K2MgU2Te6 (C2/m)
functional: r²SCAN+rVV10
V/N: 37.2 Å³/atom

tetragonal CrFeNi2 (P4/mmm, #123)
functional: r2SCAN
V/N: 11.4 Å³/atom

triclinic C12H12N2O2S2 (P-1, #2)
functional: r²SCAN+rVV10
V/N: 9.7 Å³/atom

hexagonal WOs3 (P63/mmc, #194)
functional: r2SCAN
V/N: 14.4 Å³/atom